DFT results

Task: estimate the r²SCAN+rVV10 result for the rhodium bismuth telluride RhBi$_{4}$Te (C2/c).
Answer: resistivity times mean free path along worst axis 66.4 ×10⁻¹⁶ Ω m²

Q: What does r²SCAN+rVV10 give for intermetallic Ca$_{2}$Bi (P4/nmm)?
A: The resistivity times mean free path along worst axis is 150 ×10⁻¹⁶ Ω m² and the spin polarisation of current is 74 %.

Q: What does r2SCAN meta-GGA give for intermetallic NiCu$_{4}$Zn$_{3}$ (C2/m)?
A: The resistivity times mean free path along worst axis is 10.3 ×10⁻¹⁶ Ω m².

Q: What does r2SCAN meta-GGA give for the calcium zinc platinum oxide Ca$_{2}$ZnPtO$_{6}$ (P2$_{1}$/c)?
A: The resistivity times mean free path along worst axis is 51.1 ×10⁻¹⁶ Ω m² and the spin polarisation of current is -97 %.

Task: estimate the r2SCAN meta-GGA result for intermetallic Ca$_{2}$Pt$_{3}$AuAl$_{4}$ (P$\bar{4}$m2).
Answer: resistivity times mean free path along worst axis 25.0 ×10⁻¹⁶ Ω m²

Q: What does r2SCAN meta-GGA give for SrScGa4 (P6/mmm)?
A: The resistivity times mean free path along worst axis is 106 ×10⁻¹⁶ Ω m².

Q: What does r2SCAN meta-GGA give for MgPd4Sn3 (I4/mmm)?
A: The resistivity times mean free path along worst axis is 15.9 ×10⁻¹⁶ Ω m².

Q: What does r2SCAN meta-GGA give for Mg3Pd2Ga4 (C2/m)?
A: The resistivity times mean free path along worst axis is 17.4 ×10⁻¹⁶ Ω m².